Calculated properties

| Compound | Space group | Case | Functional | Result |
|---|---|---|---|---|
| CuPt-ordered In$_{0.5}$Ga$_{0.5}$As | R3m, no. 160 | ε$_{biax}$ = +2.4% in the (0001) plane | LDA | energy relative to the unstrained cell 11.60 meV/atom; mean in-plane stress, positive in tension 2.977 GPa |
| rhombohedral Li$_2$IrOsO$_6$ (lithium iridium osmium oxide) | R$\bar{3}$, no. 148 | - | PET-OMat-S (machine-learned potential) | elastic constant C44 108.9 GPa |